1. Y6Bi2Sb3Te [P-1], W on the Sb site (site 1 of 2), 1 in 9: r2SCAN+SOC density of states N(E) averaged over approximately E_F ± 0.4 eV 0.289 states/eV per atom
2. Rb4AuBr2Cl [P2/m]: DFT-r2SCAN a-axis length 8.395 Å, lattice parameter b 4.839 Å, c-axis length 8.419 Å, density 3.778 g/cm^3, average nearest-neighbor distance 3.401 Å, ∠(a, c) of the conventional cell 109.4 °
3. karelianite (divanadium trioxide), Mn on the vanadium site, 1 in 16: DFT-r2SCAN density of states N(E) averaged over approximately E_F ± 0.4 eV 0.450 states/eV per atom, spin polarization near the Fermi level 99.29 %, total magnetization of the cell 34 μ_B, maximum local spin moment 4.040 μ_B
4. In3Ga2Te5 [C2/m]: DFT-r2SCAN calculated band gap 0.00 eV
5. SrRuIrSi2 [I-4m2]: DFT-HSE06 density of states N(E) averaged over approximately E_F ± 0.4 eV 0.314 states/eV per atom
6. Cr3Se4 [P-1], vanadium on the Cr site (site 1 of 2), 1 in 12: PET-OMat-S (machine-learned potential) (remark: doubtful) ΔE_sub -0.46 eV
7. Cs2HgSnTe4 [I-42m], In on the Hg site, 1 in 4: r2SCAN+D3(BJ) (remark: doubtful) ΔE_sub -0.42 eV
8. TaMo3 [P-1], Nb on the Mo site (site 3 of 4), 1 in 24: DFT-HSE06 density of states N(E) averaged over approximately E_F ± 0.4 eV 0.393 states/eV per atom
9. Zr5SnSb2 [C2/c], In on the Sn site, 1 in 4: DFT-r2SCAN ΔE_sub 0.27 eV
10. ordered InP0.4As0.6(100) [I-4m2], 8.5 Å film: DFT-r2SCAN surface energy γ 0.62 J m-2
11. CsRb2I3Br6 [C2/m]: PET-OMat-S (machine-learned potential) transverse sound velocity v_t of the polycrystalline aggregate 0.846 km s⁻¹, elastic-constant Debye temperature T_D 81.24 K
12. CoNi2Cu(100) [I4/mmm], 5.2 Å film: PBEsol+DMFT maximum PM-phase persistent d-shell moment 1.763 μ_B, max. instantaneous d moment 1.907 μ_B
13. BaY3Ru [P6_3/mmc]: DFT-r2SCAN a-axis length 7.907 Å, c-axis length 6.256 Å
14. Ba2CaReO6 [I4/m], (100) surface, 8.8 Å film: DFT-HSE06 work function 2.80 eV
15. Cd6S5Se [P2/m], Te on the Se site, 1 in 4: r2SCAN+D4 ΔE_sub 0.93 eV
16. CrPdAs [Pnma]: DFT-r2SCAN atomic volume 15.5 Å³ per atom
17. TiNb2SiGe5 [C2]: optB88-vdW (remark: doubtful: it includes the strain energy of another functional's geometry) enthalpy of mixing ΔH_mix from the C222 end members TiNb2Ge6 and TiNb2Si6 12.93 meV atom⁻¹
18. Ga3Al2N2P3(100) [I-4m2], 7.2 Å film: DFT-r2SCAN electron affinity 4.15 eV
19. Ag12Sn3Sb [Fmm2]: PET-OMat-S (machine-learned potential) compression modulus 74 GPa
20. Ta2Al [I4_1/amd]: DFT-HSE06 calculated band gap 0.00 eV [observed: Ta2Al (P42/mnm): band gap = 0 eV (metallic, no gap)]
21. B2 VRu, Lu on the vanadium site, 6.25% Lu: DFT-HSE06 density of states N(E) averaged over approximately E_F ± 0.4 eV 0.901 states/eV per atom
22. IrF4 (iridium(IV) fluoride) [Fdd2], (100) facet, 11.7 Å film: DFT-PBEsol magnetization M 0.36 μ_B/atom
23. Hf2Sn [I4/mmm], (001) surface, 19.2 Å film: DFT-PBEsol surface energy γ 2.75 J m-2
24. LaYAgCu [P4mm]: SevenNet-l3i5 (machine-learned potential) compression modulus 58 GPa
25. Hf3Ru2Pd, (101)-oriented film, about 12 Å thick ({310} on the underlying cubic axes), with Os for the outermost Ru: HSE12s calculated band gap 0.00 eV
26. theta-aluminum(III) oxide [C2/m], H on the O site (site 1 of 3), 4.17% H: MS1 total magnetization of the cell 1 μ_B, maximum local spin moment 0.150 μ_B
27. CdHg3Zn3Te7 [R3m], neutral Hg on the Zn site (site 1 of 3), 42-atom cell, from the pure elements: DFT-HSE06 defect formation energy 0.59 eV
28. zinc-blende gallium mononitride, vanadium on the Ga site, 1 in 16: r2SCAN+D3(BJ) total magnetization of the cell 2 μ_B, maximum local spin moment 1.575 μ_B
29. Ca3Pt2In3(10-10) [P-62m], 12.7 Å film: DFT-PBEsol surface energy γ 0.97 J m-2
30. Ba3ZnNi2O6 [C2]: DFT-HSE06 modulus of rigidity (Hill average) 35.49 GPa, Hill-averaged Young's modulus 94.21 GPa, maximum local spin moment 1.659 μ_B, enthalpy of mixing ΔH_mix from the P3121 end members BaZnO2 and BaNiO2 2.514 meV atom⁻¹, Poisson's ratio from the Hill-averaged bulk and shear moduli 0.327, longitudinal sound velocity v_l (polycrystalline) 4.911 km s⁻¹
31. TaMoAs2 [P-3m1]: MS-PBEl (remark: doubtful: it includes the strain energy of another functional's geometry) formation energy -0.34 eV per atom
32. NiAgAl2(110) [P4/mmm], 8.2 Å film: MACE-MPA-0 (machine-learned potential) surface energy γ 1.12 J m-2